crystal & theory & remark & thermochemical threshold energy at 0 K [eV] \\
\hline
gas-phase ion-pair formation e⁻ + Si(iBu)Cl2 → Si(iBu)Cl⁺ + Cl⁻ + e⁻ & ωB97M-V//ωB97X-D3(BJ) & not checked against measurements & 7.81 \\